Simulation summary

formula & functional & remark & result \\
\hline
reaction CH2CHO* + O* → CHCHO* + OH* on the Mo(321) surface & harmonic transition-state theory on optB88-vdW//rev-vdW-DF2 & the same calculation in rev-vdW-DF2 missed its lab check on barriers & log₁₀(k_1/s⁻¹), forward step, per site with θ = 1 for each adsorbed reactant, T = 200 °C -1.0; log₁₀(k_1/s⁻¹), forward step, per site with θ = 1 for each adsorbed reactant, T = 300 °C 1.5; log₁₀(k_1/s⁻¹), forward step, per site with θ = 1 for each adsorbed reactant, T = 400 °C 3.2; log10 of the site-normalized backward rate constant in s⁻¹ at unit coverages, 300 °C 3.6 \\
bond scission of adsorbed RuCl2(CO)2 that gives RuCl(CO)2* and Cl* on ruthenium (0001) & harmonic transition-state theory on r2SCAN+rVV10//rev-vdW-DF2 & the same calculation in rev-vdW-DF2 missed its lab check on barriers & log10 k_fwd (s⁻¹) at 200 °C 11.7; log10 k_fwd (s⁻¹) at 300 °C 11.9; log10 k_fwd (s⁻¹) at 400 °C 12.0; log10 of the site-normalized backward rate constant in s⁻¹ at unit coverages, 300 °C 11.7 \\